Within r²SCAN+rVV10, YCrN2 [R-3m] is found to have a density of 6.17 g/cm^3 and a crystal binding energy relative to isolated atoms of 5.80 eV per atom. scheelite-type sodium periodate [I4_1/a, No. 88] was studied in r²SCAN+rVV10, where its density equals 4.38 g/cm^3 and its crystal binding energy relative to isolated atoms equals 3.08 eV per atom. Experiment gives it a density of 4.17 g/cm³. Within r²SCAN+rVV10, K2Na(OH)3·6H2O [Cmm2] is found to have a density of 1.89 g/cm^3, an energy above the convex hull of competing phases of 9 meV/atom and a crystal binding energy relative to isolated atoms of 3.60 eV per atom. Tl2CaF4 [Pbam, No. 55] was studied in DFT (r2SCAN), where its density equals 6.53 g/cm^3 and its energy above the convex hull of competing phases equals 50 meV/atom. LaAlGe [I41md] was studied in DFT-PBEsol, where its density equals 5.79 g/cm^3 and its density of states at the Fermi level equals 0.11 per eV per atom. Within DFT (r2SCAN), Rb2PbThF8 [Pm, No. 6] is found to have a density of 6.08 g/cm^3, an energy above the convex hull of competing phases of 39 meV/atom and a crystal binding energy relative to isolated atoms of 4.95 eV per atom. Within r²SCAN+U, iron orthosilicate [P2_1/m, No. 11] is found to have a density of 4.57 g/cm^3. In experiments on Fe2SiO4 (olivine, Pnma), the density is 4.4 g/cm³. Within DFT (r2SCAN), FeNiSi2 [P2_1, No. 4] is found to have a density of 6.59 g/cm^3, a crystal binding energy relative to isolated atoms of 5.05 eV per atom and a density of states at the Fermi level of 0.10 per eV per atom. Within r²SCAN+rVV10, Cu2MgGeSe4 [I-4, No. 82] is found to have a density of 5.02 g/cm^3, an energy above the convex hull of competing phases of 32 meV/atom and a crystal binding energy relative to isolated atoms of 3.68 eV per atom. Within DFT (r2SCAN), iron dinitride [Pnnm, No. 58] (non-spin-polarized) is found to have a density of 6.17 g/cm^3, a crystal binding energy relative to isolated atoms of 4.55 eV per atom and a density of states at the Fermi level of 0.381 per eV per atom. Within DFT (r2SCAN), MgOsGe2 [Cmcm, No. 63] is found to have a density of 9.36 g/cm^3, an energy above the convex hull of competing phases of 19 meV/atom, a crystal binding energy relative to isolated atoms of 4.54 eV per atom and a density of states at the Fermi level of 0.15 per eV per atom. Within r²SCAN+rVV10, La2Ru [R-3m] is found to have a density of 7.00 g/cm^3, a crystal binding energy relative to isolated atoms of 5.27 eV per atom and a density of states at the Fermi level of 0.53 per eV per atom.